r2SCAN meta-GGA predicts that Mg2CdZnS4 in I-42m (at 300 K) has a frequency at 50% cumulative lattice thermal conductivity for 100 nm grains of 65 cm^-1 and a frequency at 90% cumulative lattice thermal conductivity for 100 nm grains of 164 cm^-1.
r2SCAN+rVV10 and r2SCAN predicts that LaAgTe2 in P21/c has a Fröhlich coupling constant α for electrons of 0.694, a stabilisation energy of the electron polaron of 13 meV, an electron effective mass including polaronic renormalisation of 0.37 m_0, a Fröhlich electron-phonon coupling parameter for holes of 0.725, a polaron binding energy for holes of 13 meV and a m* (hole polaron) of 0.35 m_0.
r2SCAN meta-GGA gives LiSrSbS₃ in P2₁/c, #14 a one-dimensional r.m.s. amplitude of vibration of lithium atoms at 0 K of 0.105 Å, a one-dimensional r.m.s. amplitude of vibration of strontium atoms at 0 K of 0.046 Å, a one-dimensional r.m.s. amplitude of vibration of antimony atoms at 0 K of 0.042 Å and a one-dimensional r.m.s. amplitude of vibration of sulfur atoms at 0 K of 0.058 Å.
r2SCAN and r2SCAN+rVV10 gives SrB₂Se₆ in Cmc2₁, #36 (remark: signs depend on the cell's orientation) a r51 of 1.90 pm/V, a r23 of 0.92 pm/V, a r33 of 0.79 pm/V, a r42 of 0.48 pm/V and a r13 of 0.02 pm/V.
r2SCAN+U and HSE06 predicts that NiCo₄VS₈ in R3m, #160 (remark: signs depend on the cell's orientation) has a d11 coefficient of -4.2 pC/N, a d12 coefficient of -1.2 pC/N, a d13 coefficient of 3.2 pC/N, a d15 coefficient of -5.0 pC/N, a d24 coefficient of -1.9 pC/N and a d26 coefficient of -6.8 pC/N.
r2SCAN meta-GGA gives Co₃CuN in Pm3̄m, #221 a vibrational Helmholtz free energy at 50 K of 53 meV atom⁻¹, a vibrational Helmholtz free energy at 100 K of 51 meV atom⁻¹, a vibrational Helmholtz free energy at 200 K of 38 meV atom⁻¹, a vibrational Helmholtz free energy at 298 K of 17 meV atom⁻¹, a vibrational Helmholtz free energy at 600 K of -88 meV atom⁻¹ and a vibrational Helmholtz free energy at 1000 K of -283 meV atom⁻¹.
r2SCAN meta-GGA gives Zn₂Si₂SbAs₃ in C2, #5 a maximum thickness-shear-mode (TSM) coupling coefficient k² of 0.2 %, a maximum clamped-film piezoelectric constant e31,f of 0.17 C/m² and a highest figure of merit for piezoelectric energy harvesting of 0.2 GPa.
r2SCAN meta-GGA gives Mn5Si3-type Y₅Si₃ (at 600 K) a frequency ω at which the normalized cumulative κL reaches 50% of 48 cm^-1 and a frequency ω at which the normalized cumulative κL reaches 90% of 123 cm^-1.